Q: What does HSE give for a pair made of a chlorine-for-oxygen substitution and a magnesium-for-zinc substitution in ZnO?
A: The net spin moment (charge +1) is 0 μB.

Q: What does HSE give for a pair made of a calcium-for-hafnium substitution and an indium-for-hafnium substitution in monoclinic HfO2 in P2_1/c?
A: The net spin moment (charge -3) is 0 μB.